First-principles data

Crystal; Case; Method; Mean Au-C bond length [Å]; Mean Au-P bond length [Å]; Shortest intermolecular C-H contact [Å]; Shortest intermolecular H-H contact [Å]; Shortest intermolecular C-C contact [Å]; Shortest intermolecular Au-C contact [Å]
solid Au(C12H27P)(C6H9) (C12H27P has SMILES CC(C)(C)P(C(C)(C)C)C(C)(C)C, C6H9 has SMILES [C-]#CC(C)(C)C); Pna2_1 molecular solid, Z = 4; rev-vdW-DF2; 1.991; 2.320; 2.69; 2.27; 3.61; 3.85